Computed values

We ran r²SCAN+rVV10 on PbICl (space group Pnma) and found that its volume is 30 Å³/atom.

When CdS (space group P4₂/mnm) is calculated with r2SCAN meta-GGA, the theoretical band gap is 1.7 eV. In the lab, CdS (P63mc) shows a band gap of 2.42 eV (bulk).